{"compound": "cesium actinium fluoride CsAcF4", "space_group": "P4/mmm", "system": "ε = +3% along [001], all other strain components zero", "method": "GGA-PBEsol", "lowest ω_opt(Γ) (< 0 if imaginary) [1/cm]": 56.12, "mean high-frequency relative permittivity": 2.366, "mean long-wavelength refractive index": 1.538, "linear birefringence (e-ray index minus o-ray index)": -0.008}
{"compound": "CaMg3O2S2", "space_group": "C2", "method": "r²SCAN", "m_h* (harmonic average over directions) [mₑ]": 2.644}
{"compound": "SnSi2", "space_group": "I-4m2", "system": "-1% biaxial strain in the (001) plane", "method": "HSE", "calculated E_g^dir [eV]": 0.884}
{"compound": "barium calcium magnesium antimonide BaCa2Mg6Sb6", "space_group": "P-31m", "method": "PET-OMat-S (machine-learned potential)", "polycrystalline shear modulus in the Voigt-Reuss-Hill approximation [GPa]": 23.59, "Young's modulus E in the Hill approximation [GPa]": 58.45, "highest Γ-point phonon frequency of the simulation cell [1/cm]": 246.2, "energy of mixing ΔE_mix (reference states: CaMg2Sb2 and BaMg2Sb2, both in space group P-3m1) [meV/atom]": 15.71, "polycrystalline Poisson's ratio ν (Hill average)": 0.239, "speed of sound (longitudinal, polycrystalline) [km/s]": 4.155}
{"compound": "ZnTiO3", "space_group": "Cmc21", "system": "+1.5% uniaxial strain along [010]", "method": "r²SCAN", "cell volume per atom [Å³ per atom]": 10.6}
{"compound": "SbP5", "space_group": "Cm", "method": "rev-vdW-DF2", "cell volume per atom [Å³ per atom]": 21.0}
{"compound": "Sc2ZrTiIn2", "space_group": "P-3m1", "method": "r²SCAN", "cell volume per atom [Å³ per atom]": 21.9}
{"compound": "hafnium selenide Hf5Se", "space_group": "C2/m", "method": "r²SCAN", "⟨d_NN⟩ (Se site, 12-fold coordination) [Å]": 3.055}
{"compound": "In2AlGaP2Sb2", "space_group": "Cm", "method": "HSE", "calculated energy gap [eV]": 1.01}
{"compound": "Ta-Ti-Mo compound TaTi2Mo9", "space_group": "Immm", "method": "HSE", "cell volume per atom [Å³ per atom]": 15.6}
{"compound": "Nb-Ir-Cu compound Nb2IrCu", "space_group": "P4/mmm", "method": "SevenNet-0 (machine-learned potential)", "remark": "doubtful: it relaxed to a cell whose proportions differ from the given one's by over 8%", "ΔH_f [eV/atom]": -0.08}
{"compound": "rock-salt LaSb", "space_group": "Fm-3m", "method": "LDA (VWN)", "N(E) within ~0.4 eV of E_F [states/eV per atom]": 0.203}
{"compound": "La-Au-Al compound LaAuAl3", "space_group": "I4mm", "method": "optB88-vdW", "ΔH_f [eV/atom]": -0.72}
{"compound": "Ba-La-Zn-Sn compound BaLaZn2Sn2", "space_group": "P-3m1", "system": "at the lattice parameters of BaSrZn2Sn2", "method": "HSE", "calculated energy gap [eV]": 0.00}
{"compound": "thallium vanadium bromide TlVBr6", "space_group": "C2/m", "method": "PBEsol+DMFT", "largest local d moment surviving at long times in the paramagnet [μ_B]": 0.134, "largest instantaneous d-electron local moment [μ_B]": 1.683}
{"compound": "Ge5Si3", "space_group": "Pm", "system": "biaxially strained by +3.6% in the (001) plane", "method": "HSE", "remark": "doubtful", "calculated energy gap [eV]": 0.37}